TiLa2O5 (P21/m) by r²SCAN+U -> calculated Eg 3.7 eV
SbBrCl3 (P1) by G0W0 with spin-orbit coupling -> calculated Eg 2.9 eV
MoVTi2B8 (R3m) by DFT-r2SCAN -> calculated Eg 0.0 eV
6H-TcBaO3 by DFT-HSE06 -> calculated Eg 2.9 eV